Simulation summary

According to HSE06//r²SCAN+rVV10, the reaction Cl(g) → Cl(surface) on initially bare diamond(100), with symmetric dimers (2×1), after adsorbing 2.0 Cl per nm² (1.01 nm² cell) (remark: r2SCAN+rVV10 missed its lab check on metals; r2SCAN+rVV10's magnetism here may be an artefact) has an integral reaction energy at this coverage, averaged from zero coverage of -3.36 eV.

According to hybrid DFT (HSE06), Mn on Y's site in cubic Y2O3 (on the Y site with 6 O neighbours at a mean 2.28 Å, net spin 4 μB at charge +2 and 3 μB at charge +1) (remark: the same atoms are lower as another defect; such energies were too low in their lab check) has a photon energy of vertical emission on electron capture at charge +2, if radiative of 3.96 eV.

At the harmonic transition-state theory on optB88-vdW//rev-vdW-DF2 level, the I-transfer step from adsorbed Al(CH3)I2 to the Mo(110) surface, Al(CH3)I2* → Al(CH3)I* + I* (remark: the same calculation in rev-vdW-DF2 missed its lab check on barriers; an adsorbate has partly split; a pose with a barely broken bond is lower) shows a log10 of the reverse rate constant in s⁻¹ at 300 °C, per site at unit coverages of 9.2.

At the optB88-vdW on rev-vdW-DF2 geometries level, an ordered monolayer of the phosphonic acid C6H6F9O3P (R-PO(OH)2 → RPO3H* + ½ H2, R = 1H,1H,2H,2H-perfluorohexyl) on pristine Rh(111) (remark: not checked against measurements; a small difference, which magnifies errors) shows an incremental reaction energy per added molecule (2.30 → 2.68 nm⁻², negative if exothermic) of -3.2 eV and an incremental reaction energy per added molecule (2.68 → 3.22 nm⁻², negative if exothermic) of -2.7 eV.

According to rev-vdW-DF2, a single Mn adatom on Si(111), with one F on each top Si atom (remark: the same calculation in r2SCAN+rVV10 missed its lab check on metal adatoms; functionals disagree on its spin; an idealized termination) has an Eb of the adatom relative to the free atom (negative = bound) of -0.797 eV.

According to DFT (r2SCAN), an O atom (neighbours In at 2.03 Å (which has 5 O), In at 2.11 Å (5 O), In at 2.19 Å (4 O); 2.59 Å from the defect) at an O vacancy (charge +2; the missing O was bonded to 3 In; nearest metals In at 2.3 Å, In at 2.5 Å, In at 2.8 Å, In at 3.0 Å and In at 3.1 Å) in amorphous In-Ga-Zn oxide (In:Ga:Zn = 4:1:1) (remark: not checked against measurements; a learned potential made the glass; without the cell's charged background, about 0.2 eV higher per unit of positive charge; with the core hole its sign may differ) has an initial-state O 1s binding energy relative to the average for oxygen in the defect-free film of -0.22 eV and an initial-state O 1s core-level binding energy shift relative to the same atom in the defect-free structure of 0.59 eV.

At the ωB97M-V//ωB97X-D3(BJ) level, the protonolysis reaction ReF6(g) + HI(g) → ReF5I(g) + HF(g) (remark: this method missed its lab check on activation energies; strong spin-orbit coupling is left out) shows an activation enthalpy at 298 K relative to the separated reactants on the doublet surface of 115.7 kJ/mol.

At the transition-state theory on r²SCAN+rVV10 level, the reaction CoCp(CO)2 → Co(C5H5)(CO)* + CO (neutral ligand's displacement) on hydroxylated HfO2 (monoclinic) (-111), 2.3 terminal + 2.3 bridging OH/nm^2 (1.31 nm² cell) (remark: not checked against measurements; a spin crossing wasn't calculated; its electronic state is in doubt; the barrier may be largely the molecule's release from another site; the products lie above the transition state) shows a log10(k/s⁻¹) from the adsorbed state at 300 °C of 2.3 and a log10(k/s⁻¹) from the adsorbed state at 400 °C of 4.1.

According to RPBE//rev-vdW-DF2, the dissociation of adsorbed CH3OH into adsorbed CH2OH and H on CO-precovered Ru(0001) (5.9 CO per nm²) (1.02 nm² cell) (remark: not checked against measurements) has a reaction energy with each species adsorbed separately of 0.33 eV.

According to r²SCAN+rVV10, interstitial Ru in zinc-blende CdTe [F-43m] (remark: the spin is unsure; a lower state may be missing) has a number of unpaired electrons per defect of charge +1 of 3, a number of unpaired electrons per defect of charge 0 of 2, a μ_Ru in the PAW sphere at defect charge state q = +1 of 2.30 μ_B and a μ_Ru in the PAW sphere at defect charge state q = 0 of 1.59 μ_B.

According to HSE06 at r²SCAN's lattice, the (H_i + Vac_As) complex in gallium(III) arsenide (charge +2, C3v symmetry, local vibrational mode: the 2nd highest of 2, a bend or wag of H across its bond to Ga, 2-fold degenerate) has a harmonic frequency calculated in the 64-atom host supercell with one k-point of 509 cm^-1.

At the rev-vdW-DF2 level, an ordered monolayer of the aminosilane C10H16F9NSi (O-H* + R-SiMe2(NMe2) → O-SiMe2R* + HNMe2, R = 1H,1H,2H,2H-perfluorohexyl) on α-quartz SiO2(0001) with 9.7 geminal silanols per nm² (2.44 molecules per nm², 2 per cell) (remark: this kind of calculation missed its lab check; such tilts were far too large) shows a mean θ_tilt (tail axis to surface normal) of 29 °.

At the DFT (r2SCAN) level, polar orthorhombic (Pca21) Hf0.5Zr0.5O2 with Sr on 3.12% of the cation sites and compensating vacancies on 1.56% of the O sites (clamped to the polar phase's (111) plane at -1% biaxial strain, in its own lowest orientation, one quasi-random Zr16Hf15SrO63 cell) (remark: not checked against measurements) shows a ΔE vs. polar Pca21 film of 0.0 meV per formula unit.

At the r²SCAN+rVV10 on rescaled r²SCAN geometries level, P bound to the Co vacancy in cobalt aluminide [Pm-3m] (P next to 8 Al and 6 Co) (remark: not checked against measurements; run without spin, though r2SCAN would give the crystal moments; the small cell strains the interstitial, raising its energy) shows a binding energy of interstitial phosphorus to the vacancy excluding ZPE (positive for attraction) of 4.77 eV and a P–vacancy binding energy (relative to interstitial P, positive for attraction, with r2SCAN ZPE correction) of 4.81 eV.

At the HSE06 ΔSCF on r²SCAN geometries level, a Zn atom (with a share of the trapped electrons; neighbours O at 1.91 and 1.98 Å; nearest metal Zn at 2.46 Å; 1.92 Å from the defect) at an O vacancy holding one H (charge -1; as H on metal; the missing O was bonded to 5 Zn; nearest metals Zn at 1.8 Å, Zn at 1.9 Å, Zn at 2.1 Å, Zn at 2.2 Å and Zn at 2.3 Å) in amorphous In-Zn mixed oxide with a molar In-to-Zn ratio of 1:2 (remark: not checked against measurements; a learned potential made the glass; it may ionize in a larger cell; metals trap two of the electrons, and in HSE06 such forms are almost never as stable as charge +1; without the cell's charged background, about 0.2 eV higher per unit of positive charge) shows a Zn 2p core-level binding energy shift relative to the Zn average in the defect-free film of -0.41 eV.

At the HSE06 ΔSCF on r²SCAN geometries level, the nearest metal to an H on metal at an O vacancy holding one H (charge -1; with two electrons trapped on metals) in amorphous indium gallium zinc oxide with an atomic ratio of In:Ga:Zn = 2:1:1 (remark: not checked against measurements; a learned potential made the glass; without the cell's charged background, about 0.2 eV higher per unit of positive charge; most sites may ionize in a larger cell; some sites include a lasting rearrangement of the glass; most sites are probably less stable than at charge +1) shows an In 3d BE shift vs. the defect-free film's In mean (average of 10 In sites) of -0.15 eV, an In 3d XPS binding-energy shift from the element's average in the defect-free film (lowest of 10 sites occupied by In) of -0.61 eV, a maximum ΔEB(In 3d) over 10 In-occupied sites, referenced to the mean for In in the defect-free film of 0.16 eV, an In 3d core-level binding energy shift relative to the In average in the defect-free film, averaged over the 6 sites bonded to 4 O and 1 H of -0.04 eV, an In 3d core-level binding energy shift relative to the In average in the defect-free film, averaged over the 4 sites bonded to 5 O and 1 H of -0.32 eV and a Zn 2p BE shift vs. the defect-free film's Zn mean (average of 13 Zn sites) of -0.01 eV.

According to RPBE on r²SCAN geometries, vacancy-mediated migration of potassium in niobium trialuminide [I4/mmm] (on Al's site, paired with a vacancy of Al) (remark: not checked against measurements) has a solute–vacancy binding energy (positive = attractive) of 0.26 eV.

At the rev-vdW-DF2 with HSE06 band edges level, a B_La center in rhombohedral LAO (with the pure elements as reservoirs) (remark: a lower state may be missing; not checked against measurements) shows a defect formation energy at mid-gap of 6.03 eV and a favored charge state for the Fermi level at the gap center of 0.00 e.

According to HSE06 ΔSCF on r²SCAN geometries, the (O_P + O_P) complex in gallium(III) phosphide (charge +2, atom: O with 3 Ga at 1.98 to 2.03 Å, part of the defect) (remark: such values missed their lab check; one k-point can split like atoms by about 0.3 eV) has an O 1s core-level shift with respect to O_P in the +1 charge state of 0.26 eV.

At the HSE06 on r²SCAN geometries level, an O atom (bonded to 2 In and 2 Ga; 3.54 Å from the defect) at an O vacancy holding one H (charge -1; as H on metal; the missing O was bonded to 1 In, 1 Ga and 2 Zn; nearest metals Zn at 1.8 Å, Zn at 1.9 Å, Ga at 2.1 Å, In at 2.4 Å and In at 3.4 Å) in amorphous indium gallium zinc oxide with an atomic ratio of In:Ga:Zn = 2:3:1 (remark: such values missed their lab check; a learned potential made the glass; metals trap two of the electrons, and in HSE06 such forms are almost never as stable as charge +1) shows an electric quadrupole coupling constant C_Q of the O-17 nucleus of 3.03 MHz.

According to r²SCAN with semicore states, an O atom (bonded to 1 In, 1 Ga and 1 Zn at 1.84 to 2.12 Å) in amorphous indium gallium zinc oxide with an atomic ratio of In:Ga:Zn = 3:1:1 (defect-free, quenched sample 8) (remark: such values missed their lab check; a learned potential made the glass) has an electric quadrupole coupling constant C_Q of the O-17 nucleus of -3.27 MHz.

At the r²SCAN+rVV10 level, a freestanding GaN thin film with (0001) orientation and 6 cation layers derived from the wurtzite structure (P63mc) (2×2 cell, with 4 × (Cl⁻ added on the positive face and H⁺ added on the negative face) per 35 Å² cell) (remark: not checked against measurements; the relaxation didn't fully converge) shows an average bond length of Cl bonded to 1 cation at the positive polar face of 2.15 Å, an average Bader charge of μ1-Cl at the positive face of the polarization of -0.46 e, a ⟨M–N⟩ bond length of 4-coordinated N at the positive polar (P⁺) termination of 1.95 Å and an average Bader charge of 4-fold coordinated N on the positive polar surface of -1.60 e.

According to r²SCAN-D4//ωB97X-D3(BJ), the product complex of the gas-phase abstraction NbH3Cp2 + O → NbH2Cp2 + OH (triplet) (remark: not checked against measurements) has an enthalpy minus the summed enthalpies of the isolated reactants, all at 298 K of -208.9 kJ/mol.

At the DFT (r2SCAN) level, a Ga atom (bonded to 5 O; 2.48 Å from the defect) at interstitial H (charge +1; as a hydroxyl; nearest metals Ga at 2.5 Å, Ga at 2.6 Å, Ga at 2.7 Å, Zn at 2.9 Å and Ga at 2.9 Å) in amorphous Ga-Zn mixed oxide with a molar Ga-to-Zn ratio of 2:1 (remark: not checked against measurements; a learned potential made the glass; includes a lasting rearrangement of the glass; without the cell's charged background, about 0.2 eV higher per unit of positive charge; with the core hole its sign may differ) shows an initial-state Ga 1s binding energy relative to the average for gallium in the defect-free film of 0.18 eV and an initial-state Ga 1s core-level binding energy shift relative to the same atom in the defect-free structure of 0.08 eV.